Calculated properties

compound	symmetry	system	functional	remark	initial slope dρ_H/dB of the ordinary Hall resistivity for B ∥ a at 295 K (negative if electron-like) [×10⁻¹⁰ m³/C]	weak-field ordinary Hall constant at 295 K for a c-axis field (positive if hole-like) [×10⁻¹⁰ m³/C]	ordinary ⟨RH⟩ (295 K, B → 0, orientation average) [×10⁻¹⁰ m³/C]
Ta5Ni4P4	I4/m	r2SCAN structure	PBEsol + Boltzmann transport with a constant relaxation time	the same calculation in r2SCAN missed its lab check on Hall coefficients for a constant mean free path	1.12	-0.176	0.687